Simulation summary

## C6H6/Ir(100) adsorption system
optB88-vdW//rev-vdW-DF2 results
remark: the same calculation in rev-vdW-DF2 missed its lab check
adsorbate binding energy (negative = attractive): -2.90 eV
E_f (vs. CH4(g), H2(g)): 3.37 eV

## adsorbed CH4 on the Si-terminated tetragonal-phase WSi2(112) slab with a preadsorbed CH3 coverage of 4.8 nm⁻², in-plane cell area 1.24 nm²
r2SCAN+rVV10//rev-vdW-DF2 results
remark: the same calculation in rev-vdW-DF2 missed its lab check on clean surfaces
adsorbate binding energy (negative = attractive): -0.14 eV
coverage-induced change in adsorption energy from the clean surface (positive if weaker): 0.01 eV

## adsorbed CH3 on the Si-terminated tetragonal-phase MoSi2(112) slab with a preadsorbed (CH3)3CN coverage of 2.4 nm⁻², in-plane cell area 1.65 nm²
optB88-vdW//rev-vdW-DF2 results
remark: the same calculation in rev-vdW-DF2 missed its lab check on clean surfaces
adsorbate binding energy (negative = attractive): -2.51 eV

## atomic Br adsorbed on bare monoclinic HfO2(-111), coverage 0.76 per nm²
RPBE-D3//r2SCAN+rVV10 results
remark: not checked against measurements
electronic adsorption energy ΔE_ads, exothermic negative: -0.96 eV
binding energy relative to ½ Br2 (negative = more stable than ½ Br2): 0.16 eV

## CH3 adsorbed on Si-terminated CoSi2(111) precovered with 1.8 PF3 per nm², 1.12 nm² cell
optB88-vdW//rev-vdW-DF2 results
remark: the same calculation in rev-vdW-DF2 missed its lab check on clean surfaces
adsorbate binding energy (negative = attractive): -2.31 eV
coverage-induced change in adsorption energy from the clean surface (positive if weaker): 0.01 eV

## TaH3Cp2 adsorbed on N-terminated ε-TaN(10-11)
optB88-vdW//rev-vdW-DF2 results
remark: the same calculation in rev-vdW-DF2 missed its lab check; an adsorbate's ring lies on the surface, and has nearly left its metal
adsorbate binding energy (negative = attractive): -3.59 eV
formation energy referenced to solid Ta and gas-phase CH4 and H2: 7.25 eV

## O2 adsorbed on chlorinated α-Al2O3(0001), with 5.1 terminal Cl and 5.1 bridging OH per nm², coverage 0.73 per nm², intact
HSE06-D3//r2SCAN+rVV10 results
remark: not checked against measurements
electronic adsorption energy ΔE_ads, exothermic negative: -0.07 eV

## HfCp(NMe2)3 adsorbed on bare GaN(10-10), coverage 0.55 per nm², intact
rev-vdW-DF2//r2SCAN+rVV10 results
remark: not checked against measurements; partly dissociated, with a bond stretched by over 18%; at best metastable, as a reacted form is lower in r2SCAN+rVV10
electronic adsorption energy ΔE_ads, exothermic negative: -3.08 eV